Calculated properties

## atomic Cl adsorbed on Ru/Si-terminated CsCl-type RuSi(110) precovered with 7.2 Cl per nm², surface cell area 0.97 nm²
rev-vdW-DF2 results
nearest-neighbour Cl_ads–Si_surf distance: 2.23 Å
nearest-neighbour Cl_ads–Ru_surf distance: 2.65 Å